With GGA-PBEsol, we obtain for the band of the C-C stretch of CH3 bonded to C (mixed with the N-C stretch of CH2 bonded to C and N; the lower in wavenumber of 2 such; 2 modes per cell) at the reacting site after the step N-H* + Hf(NEtMe)4 → N-Hf(NEtMe)3* + HNEtMe on low-cristobalite SiO2(101) (NH2 coverage: 4.9 nm⁻²) (simulation cell of 1.6 nm²) (remark: not checked against measurements; one of several forms of this termination; the product may have lower forms) an infrared intensity (per cell, field normal to the surface) of 18 km/mol.
Calculations on the band of the torsion of OH bonded to Si (2 modes per cell) at the reacting site before the step O-H* + SiMe3(NMe2) → O-SiMe3* + HNMe2 on Si(111), with one OH on each top Si atom (1.2 nm² cell) with rev-vdW-DF2 (remark: not checked against measurements; an idealized termination; less sure, as it couples to atoms that were held) yield an infrared intensity (per cell, field normal to the surface) of 0.1 km/mol.